First-principles data

formula & system & functional & remark & ¹⁷O quadrupole coupling C_Q (eQV_zz/h) [MHz] & electric field gradient asymmetry parameter \\
\hline
amorphous InGaZnO4 (cooled at 270 K/ps) & O atom (bonded to 1 In, 1 Ga and 2 Zn; 2.50 Å from the defect) at an O vacancy holding two H (charge 0; as two H on metals; the missing O was bonded to 2 In and 2 Ga; nearest metals Ga at 1.8 Å, In at 2.1 Å, Ga at 2.4 Å, In at 2.5 Å and In at 3.6 Å) & r²SCAN & such values missed their lab check; a learned potential made the glass; the sign means little, as η is near 1 & 4.90 & 0.93 \\